HSE06 run on hafnia [Pca2₁, #29], defect pair of an O vacancy and O-site C, charge -1, spin 1/2, on the O site with 3 Hf at a mean 2.10 Å and the O site with 4 Hf at a mean 2.18 Å, about C1 symmetry, nucleus: O with 3 Hf at 2.06 to 2.16 Å, 2.09 Å from the atom with the most spin (remark: this charge is never the stable one; the electron may be partly the host's own) finished: p contribution to the site's PAW-sphere spin magnetisation = 0.011 electrons
HSE06 run on wurtzite zinc(II) oxide, Zn-site Cu, charge +1, spin 1, about C1 symmetry, nucleus: O with 1 Cu at 1.89 Å and 3 Zn at 2.03 to 2.04 Å, 1.89 Å from the atom with the most spin, mean of 2 alike finished: p contribution to the site's PAW-sphere spin magnetisation = 0.229 electrons
HSE06 run on quartz (silicon dioxide) [P3₂21, #154], Si-site Pt, charge +1, spin 1/2, about C2 symmetry, nucleus: O with 1 Si at 1.68 Å and 1 Pt at 1.88 Å, 1.88 Å from the atom with the most spin, mean of 2 alike (remark: the ground state is unsure) finished: p contribution to the site's PAW-sphere spin magnetisation = 0.177 electrons
HSE06 run on InGaZnO4 [P2/m], F on O's site next to Li on Zn's site, Ga and Zn ordered in rows, charge +1, spin 1/2, on the O site with 3 In and 1 Zn at a mean 2.12 Å, about Cs symmetry, nucleus: O with 2 Ga at 1.91 to 2.09 Å and 2 Zn at 1.98 to 2.02 Å, 2.69 Å from the atom with the most spin, mean of 2 alike finished: p contribution to the site's PAW-sphere spin magnetisation = 0.038 electrons
HSE06 run on α-aluminum oxide [R3̄c, #167], interstitial C atom, charge +1, spin 1/2, about C1 symmetry, nucleus: O with 1 C at 1.45 Å and 3 Al at 1.94 to 2.08 Å, 1.45 Å from the atom with the most spin (remark: this charge is never the stable one) finished: p contribution to the site's PAW-sphere spin magnetisation = 0.023 electrons
HSE06 run on β-Ga2O3 [C2/m], interstitial N, charge +1, spin 1, about Cs symmetry, nucleus: O with 3 Ga at 1.84 to 1.94 Å, 3.4 Å from the atom with the most spin, mean of 2 alike finished: p contribution to the site's PAW-sphere spin magnetisation = 0.011 electrons
HSE06 run on wurtzite aluminum nitride, N antisite on the Al site, charge -2, spin 1, about Cs symmetry, nucleus: N with 3 Al at 1.79 to 1.80 Å, 2.76 Å from the atom with the most spin, mean of 2 alike finished: p contribution to the site's PAW-sphere spin magnetisation = 0.036 electrons
HSE06 run on β-Si3N4 [P63/m], Pt on Si's site, charge +1, spin 1/2, about Cs symmetry, nucleus: N with 2 Si at 1.74 Å and 1 Pt at 1.84 Å, 1.84 Å from the atom with the most spin finished: p contribution to the site's PAW-sphere spin magnetisation = 0.060 electrons